Calculated properties

Calculations on a silicon atom occupying an arsenic lattice site (Si_As) in rhombohedral NaSn₂As₂ [R3̄m] (substituted fraction x = 1/14) with PBEsol yield a density of states within about 0.4 eV of the Fermi level of 0.306 states/eV per atom. Calculations on trigonal WSeTe [P3̄m1] with LDA (VWN) yield a computed band gap of 0.61 eV. Calculations on the (110) D03 Fe₃Si surface (5.9 Å slab) with PBEsol (remark: doubtful) yield a density of states within about 0.2 eV of the Fermi level of 0.920 states/eV per atom and a spin polarisation near the Fermi level of -35.77 %. Calculations on the (10-10) surface of Ti2CrN3 [P-3m1] (5.1 Å film) with LDA yield a work function of 3.62 eV. With SevenNet-0 (machine-learned potential), we obtain for rhombohedral ordered Mg₀.₅Cd₀.₅SnO₃ [R3] a formation energy of -1.77 eV/atom. Calculations on the (110) tetragonal AgCoAl surface [I4mm] (12.2 Å slab) with LDA yield a density of states within about 0.2 eV of the Fermi level of 0.685 states/eV per atom. Calculations on a sheet of monoclinic In₃AlGa₂S₃Se₃ [Cm] (1 monolayer) with PBE0@PBE yield a computed band gap of 2.90 eV. With SevenNet-0 (machine-learned potential), we obtain for the (110) orthorhombic Co₂PdNi surface [Pmmm] (4.2 Å slab) a surface energy of 1.54 J/m2. Calculations on the (001) orthorhombic HfTa₂C₃ surface [Immm] (4.8 Å slab) with PBE yield a density of states within about 0.2 eV of the Fermi level of 0.670 states/eV per atom. With PBEsol, we obtain for the (112̄0) rhombohedral ordered In₀.₂Al₀.₈P₀.₄As₀.₆ surface [R3m] (8.0 Å slab) an ionization energy of 5.41 eV. Calculations on phosphorus at a substitutional site (P_S) in trigonal S [P3₂21] (substituted fraction x = 1/27) with HSE06 (remark: doubtful) yield a computed widest gap near the Fermi level of 2.025 eV. Measurements on undoped S (native sulfur, Fddd) find a band gap of 2.6 eV (approximate). With PBEsol, we obtain for ScGe2NbO8 [I-4] a volume of 10.0 Å³/atom. With PBE, we obtain for the (110) tetragonal TiTaRuCo surface [P4mm] (4.4 Å slab) a mean distance to the nearest neighbour of 2.457 Å, a distance between the film's outermost nuclei of 2.176 Å and a shortest distance between two atoms of 2.420 Å. With r2SCAN, we obtain for Si2CGe [Pmm2] a density of states within about 0.4 eV of the Fermi level of 0.090 states/eV per atom. With LDA, we obtain for the (112̄0) trigonal Al₃PAsSb surface [P3m1] (6.2 Å slab) (remark: doubtful: the gap is so narrow that the bands may be crossed or inverted) a computed smallest direct gap of 0.142 eV. Calculations on a sheet of orthorhombic CrSBr [Pmmn] (2L) with r2SCAN+rVV10 yield a largest spin moment on one atom of 3.050 μB. Calculations on a selenium atom occupying a sulfur lattice site (Se_S) (next to 3 Nb) in hexagonal NbWS₄ [P6̄m2] (substituted fraction x = 1/16) with MACE-MPA-0 (machine-learned potential) (remark: doubtful: it includes the strain energy of another functional's geometry) yield a substitution energy of 0.22 eV. Calculations on the (112̄0) wurtzite LiCl surface (11.8 Å slab) with HSE06+D3(BJ) yield an ionization energy of 8.60 eV. With PBEsol, we obtain for the (110) cubic CoFe surface [Pm3̄m] (5.9 Å slab) a net magnetic moment of 2.24 μB/atom. With PBEsol, we obtain for a chromium atom occupying a manganese lattice site (Cr_Mn) in perovskite RbMnF₃ [Pm3̄m] (substituted fraction x = 1/8) a net spin moment of the cell of 1 μB and a largest spin moment on one atom of 4.385 μB. Calculations on a lead atom occupying an aluminum lattice site (Pb_Al) (next to 1 As and 3 P) in orthorhombic Al₃P₂As [Imm2] (substituted fraction x = 1/15) with MACE-MPA-0 (machine-learned potential) yield a substitution energy of 2.18 eV. With PBEsol, we obtain for cubic Ag₃Pt [Pm3̄m] a transverse speed of sound in a polycrystal of 1.801 km/s and an elastic Debye temperature of 239.3 K. Calculations on the (11-20) surface of HfTiVN3 [P3m1] (9.2 Å film) with r2SCAN+rVV10 (remark: doubtful) yield a work function of 3.27 eV. With PBE+D3(BJ), we obtain for the (110) LiF surface (12.9 Å slab) an electron affinity of 1.09 eV. Measurements on LiF (Fm-3m) find an electron affinity of 1 eV (nanostructure, 15 nm nanocrystalline film on Si(001), not epitaxial, (e).